Computed values

Compound, Symmetry, Method, Result, experiment
Na₂SO₄, "Cmcm, orthorhombic", r²SCAN, theoretical density 2.74 g cm⁻³; formation energy ΔEcp relative to the most competing phases -141 meV atom⁻¹; cohesive energy per atom 4.32 eV/atom, "density 2.697 g/cm³ (III, 298 K); Na2SO4 (Fddd): cohesive energy 687.7 kcal/mol (standard atomization enthalpy)"
RbIF₂, "C2/m, monoclinic", DFT-LDA, calculated Eg (direct) 2.68 eV, -
K₂Pd(OH)₆, "R3̄, rhombohedral", an optimally tuned hybrid (PBE-based), optimally tuned αSR 28.0 %; spread of the Wannier function used for tuning 1.46 Å², -
2H-LiTaSe₂, -, r²SCAN, static relative permittivity 15.2, -